Computed values

[PET-OMAD-S (machine-learned potential)] InGa₅Sb₆ [P31m, #157]: modulus of rigidity (Hill average) = 24.33 GPa, polycrystalline Young's modulus (Hill) = 62.30 GPa, C11 = 81.45 GPa, C12 = 34.62 GPa, C13 = 24.44 GPa, C33 = 95.14 GPa
[PET-OMAD-S (machine-learned potential)] BaMgAl₃ [I4̄m2, #119]: modulus of rigidity (Hill average) = 31.71 GPa, polycrystalline Young's modulus (Hill) = 77.12 GPa, C11 = 76.98 GPa, C12 = 24.26 GPa, C13 = 30.94 GPa, C33 = 82.30 GPa
[PET-OMAD-S (machine-learned potential)] CuPd₂Sn [P4/mmm, #123]: modulus of rigidity (Hill average) = 47.50 GPa, polycrystalline Young's modulus (Hill) = 129.2 GPa, highest Γ-point phonon frequency of the simulation cell = 221.5 1/cm, νH = 0.360, polycrystalline longitudinal elastic wave velocity vl = 4.461 km s⁻¹, transverse acoustic velocity vT in polycrystalline form = 2.088 km s⁻¹
[MACE-MPA-0 (machine-learned potential)] Hf₂Ti₂P [P3̄m1, #164]: modulus of rigidity (Hill average) = 30.40 GPa, polycrystalline Young's modulus (Hill) = 83.96 GPa, C11 = 142.9 GPa, C12 = 101.0 GPa, C13 = 92.77 GPa, C33 = 211.3 GPa
[SG4] HgZn₃S₂Te₂ [P3m1, #156]: modulus of rigidity (Hill average) = 17.55 GPa, polycrystalline Young's modulus (Hill) = 47.54 GPa, C11 = 77.13 GPa, C12 = 41.73 GPa, C13 = 36.57 GPa, C33 = 109.6 GPa
[PBEsol] Sr4NiPtCu2P4 [Imm2]: modulus of rigidity (Hill average) = 47.14 GPa, polycrystalline Young's modulus (Hill) = 118.9 GPa, highest Γ-point phonon frequency of the simulation cell = 336.8 1/cm, formation energy referenced to the P6̄m2 phases of Sr₂NiCuP₂ and Sr₂PtCuP₂ = -6.015 meV/atom, νH = 0.261, polycrystalline longitudinal elastic wave velocity vl = 4.987 km s⁻¹
[PBEsol] Ba₃MgCd₂O₆ [C2, #5]: modulus of rigidity (Hill average) = 24.63 GPa, polycrystalline Young's modulus (Hill) = 66.53 GPa, highest Γ-point phonon frequency of the simulation cell = 585.4 1/cm, formation energy referenced to the P3121 phases of BaMgO₂ and BaCdO₂ = 1.430 meV/atom, νH = 0.351, polycrystalline longitudinal elastic wave velocity vl = 4.318 km s⁻¹
[SevenNet-0 (machine-learned potential)] SrTiF₆ (strontium hexafluorotitanate) [Fm3̄m, #225]: modulus of rigidity (Hill average) = 16.81 GPa, polycrystalline Young's modulus (Hill) = 45.32 GPa, C11 = 123.0 GPa, C12 = 12.90 GPa, C44 = 5.36 GPa, νH = 0.348
[PET-OMAD-S (machine-learned potential)] TlAlPAs [P4̄m2, #115]: modulus of rigidity (Hill average) = 27.38 GPa, polycrystalline Young's modulus (Hill) = 71.64 GPa, C11 = 105.2 GPa, C12 = 32.06 GPa, C13 = 49.94 GPa, C33 = 86.03 GPa
[MACE-MPA-0 (machine-learned potential)] Hf4CuGeN2 [P-6m2]: modulus of rigidity (Hill average) = 57.63 GPa, polycrystalline Young's modulus (Hill) = 153.0 GPa, C11 = 226.1 GPa, C12 = 100.3 GPa, C13 = 117.8 GPa, C33 = 205.2 GPa
[PET-OMat-S (machine-learned potential)] Sc₂ZrZn [P4/mmm, #123]: modulus of rigidity (Hill average) = 34.80 GPa, polycrystalline Young's modulus (Hill) = 89.31 GPa, νH = 0.283, polycrystalline longitudinal elastic wave velocity vl = 4.897 km s⁻¹, transverse acoustic velocity vT in polycrystalline form = 2.692 km s⁻¹, θD^el = 322.2 K
[LDA] Rb₂TeO₄ (rubidium tellurate) [I4̄2m, #121]: modulus of rigidity (Hill average) = 2.43 GPa, polycrystalline Young's modulus (Hill) = 7.00 GPa, C11 = 30.34 GPa, C12 = 21.35 GPa, C13 = 17.02 GPa
[HSE06] Ca₄Mg₄SnGe₃ [I4mm, #107]: modulus of rigidity (Hill average) = 36.07 GPa, polycrystalline Young's modulus (Hill) = 85.99 GPa, highest Γ-point phonon frequency of the simulation cell = 305.2 1/cm, formation energy referenced to the P4/nmm phases of CaMgSn and CaMgGe = 10.86 meV/atom, νH = 0.192, polycrystalline longitudinal elastic wave velocity vl = 5.342 km s⁻¹
[SevenNet-l3i5 (machine-learned potential)] SrIr2Zn [R-3m]: modulus of rigidity (Hill average) = 25.16 GPa, polycrystalline Young's modulus (Hill) = 67.54 GPa, C11 = 222.7 GPa, C12 = 106.1 GPa, C13 = -11.95 GPa, C33 = 115.6 GPa
[PET-OMAD-S (machine-learned potential)] NaCl-type tin selenide: modulus of rigidity (Hill average) = 22.42 GPa, polycrystalline Young's modulus (Hill) = 59.40 GPa, C11 = 136.4 GPa, C12 = 16.61 GPa, C44 = 9.94 GPa, νH = 0.325; vs observed: SnSe (α, Pnma): shear modulus 16 GPa, Young's modulus 39 GPa, Poisson's ratio 0.22
[PBEsol] RuWO4 [I41md]: modulus of rigidity (Hill average) = 103.9 GPa, polycrystalline Young's modulus (Hill) = 276.4 GPa, highest Γ-point phonon frequency of the simulation cell = 874.5 1/cm, νH = 0.331, polycrystalline longitudinal elastic wave velocity vl = 6.772 km s⁻¹, transverse acoustic velocity vT in polycrystalline form = 3.406 km s⁻¹
[PET-MAD-S 1.6 (machine-learned potential)] Al₃GaAsSb₃ [Pmm2, #25]: modulus of rigidity (Hill average) = 30.28 GPa, polycrystalline Young's modulus (Hill) = 75.89 GPa, highest Γ-point phonon frequency of the simulation cell = 344.6 1/cm, formation energy referenced to the Pmm2 phases of Ga₄AsSb₃ and Al₄AsSb₃ = 12.18 meV/atom, νH = 0.253, empirically estimated Vickers hardness = 4.573 GPa
[MACE-MPA-0 (machine-learned potential)] Mg2CdZnO4 [R3m]: modulus of rigidity (Hill average) = 68.46 GPa, polycrystalline Young's modulus (Hill) = 178.2 GPa, C11 = 248.7 GPa, C12 = 100.6 GPa, C13 = 91.85 GPa, C33 = 280.1 GPa
[MACE-MPA-0 (machine-learned potential)] TaVTi4Ga2 [I4/mmm] (remark: doubtful: it relaxed to a cell whose proportions differ from the given one's by over 8%): modulus of rigidity (Hill average) = 56.66 GPa, polycrystalline Young's modulus (Hill) = 148.2 GPa, C11 = 204.2 GPa, C12 = 72.87 GPa, C13 = 113.0 GPa, C33 = 154.6 GPa
[PBEsol] AgCuTlInTe4 [I-4]: modulus of rigidity (Hill average) = 15.54 GPa, polycrystalline Young's modulus (Hill) = 41.83 GPa, C11 = 58.40 GPa, C12 = 38.75 GPa, C13 = 39.12 GPa, C33 = 56.64 GPa
[PBEsol] In₄AlSb₃As₂ [Imm2, #44]: modulus of rigidity (Hill average) = 24.28 GPa, polycrystalline Young's modulus (Hill) = 62.58 GPa, νH = 0.289, empirically estimated Vickers hardness = 3.666 GPa, polycrystalline longitudinal elastic wave velocity vl = 3.893 km s⁻¹, transverse acoustic velocity vT in polycrystalline form = 2.122 km s⁻¹
[MACE-MPA-0+D3(BJ) (machine-learned potential)] NaAg3ZrSe4 [P-43m]: modulus of rigidity (Hill average) = 5.25 GPa, polycrystalline Young's modulus (Hill) = 15.05 GPa, C11 = 58.37 GPa, C12 = 27.82 GPa, C44 = 2.06 GPa, νH = 0.434
[MACE-MPA-0+D3(BJ) (machine-learned potential)] Zn₃PBrI₂ [Pm, #6]: modulus of rigidity (Hill average) = 16.55 GPa, polycrystalline Young's modulus (Hill) = 42.37 GPa, νH = 0.280, polycrystalline longitudinal elastic wave velocity vl = 3.384 km s⁻¹, transverse acoustic velocity vT in polycrystalline form = 1.870 km s⁻¹, θD^el = 204.0 K
[PBEsol] KSeO₄ [P1̄, #2]: modulus of rigidity (Hill average) = 8.60 GPa, polycrystalline Young's modulus (Hill) = 22.02 GPa, highest Γ-point phonon frequency of the simulation cell = 932.2 1/cm, νH = 0.280, polycrystalline longitudinal elastic wave velocity vl = 3.135 km s⁻¹, transverse acoustic velocity vT in polycrystalline form = 1.733 km s⁻¹